DFT results

crystal; space group; system; theory; remark; result
BaSnF6 (barium hexafluorostannate); Fm-3m; -1.6% biaxial strain in the (111) plane; r2SCAN; -; "energy relative to the unstrained cell 1.008 meV/atom; mean in-plane stress, positive in tension -0.308 GPa"
Pt2Mo3Co3; Pmm2; -; MACE-MPA-0 (machine-learned potential); without LO-TO splitting; highest zone-center phonon 193 cm-1
ZrAlFe3Co; R3m; -; PBEsol; not the ground state; formation energy -0.32 eV/atom
CuAgIrCo; Pmm2; -; SevenNet-0 (machine-learned potential); -; volume 13.8 Å³/atom
Y2Li2SiS6; Cc; -; HSE06; -; calculated smallest direct gap 3.442 eV
TiWSi2; Pmn2_1; -3.6% biaxial strain in the (010) plane; LDA; -; "density of states within about 0.2 eV of the Fermi level 0.681 states/eV per atom; energy relative to the unstrained cell 40.64 meV/atom; mean in-plane stress, positive in tension -12.71 GPa"
Ga2Cu6Ca; P4/mmm; on the lattice of CaCu6Si2; LAK; -; density of states within about 0.2 eV of the Fermi level 0.331 states/eV per atom
Pt2NbW; Cmmm; -; PBEsol; -; bulk modulus 292 GPa